DFT results

compound & case & theory & remark & vacuum-referenced highest occupied eigenvalue of the slab prior to the step [eV] & vacuum-aligned LUMO level of the starting slab [eV] \\
\hline
hydrogen-passivated Si₀.₅Ge₀.₅(100)-2×1 surface with a single H bonded to every dimer atom & etch step (*Ge)(*Si)(*SiH)GeH + H(g) → (*Si)(*SiH)GeH2 + *Ge• (H• breaking the Ge-Ge back bond), at a site with one Ge that starts bonded to H at 1.54, Si at 2.40, Si at 2.46 and Ge at 2.44 Å, whose 2.44 Å bond breaks, 1.22 nm² cell & r²SCAN+rVV10 & its k-points omit Γ, so the gap may be too wide; one random arrangement of the alloy & -5.06 & -3.38 \\